Simulation summary

Pb3CdSe2Te2 (space group No. 166)
functional: SevenNet-0 (machine-learned potential)
volume: 30.6 Å³ per atom

Nb4O5 (space group No. 137), -0.8% biaxial strain in the (110) plane
functional: DFT-PBEsol
theoretical bandgap: 0.00 eV

Ga8Se5S3 (space group No. 156)
functional: r²SCAN+D4
hole eff. mass (directional harmonic avg.): 0.398 mₑ

SnZr2Se3Te2S (space group No. 8)
functional: DFT (LDA)
electronic density of states near the Fermi level (within about 0.2 eV): 0.287 states/eV per atom